NiAgIn$_2$ intermetallic [Imm2, orthorhombic], (010) slab, 6.5 Å thick layer by HSE06 (remark: doubtful: the cell's symmetry or starting geometry may have kept it from a lower structure) → density of states within about 0.2 eV of the Fermi level 0.271 states/eV per atom
V$_5$Cr$_4$ intermetallic [I4/mmm, tetragonal], (110) slab, 18.4 Å thick layer by PBEsol → surface energy 3.06 J/m2
Co$_5$Pt$_6$Ni intermetallic [Immm, orthorhombic], (001) slab, 5.6 Å thick layer by EAM (force field) → surface energy 2.54 J/m2
3R-Lu$_2$CCl$_2$, isolated sheet, thickness of 2 layers by PBEsol+D3(BJ) → hole mass (harmonic mean over directions) 0.683 m_e
molybdenum arsenide Mo$_2$As$_3$ [C2/m, monoclinic] by r²SCAN → volume 17.4 Å³/atom
strontium silver chromium telluride SrAgCrTe$_3$ [P2$_1$/m, monoclinic], (001) slab, 9.4 Å thick layer by PBEsol+SOC → magnetic moment 0.51 μB/atom
magnesium hafnium nitride MgHf$_5$N$_6$ [C2/m, monoclinic], (010) slab, 9.5 Å thick layer by r²SCAN → calculated band gap 0.00 eV
Y$_2$VIr$_3$ intermetallic [R$\bar{3}$m, rhombohedral], neutral missing yttrium atom ($\mathrm{Va_{Y}}$), periodic cell with 24 atoms by r²SCAN+SOC → density of states within about 0.4 eV of the Fermi level 0.641 states/eV per atom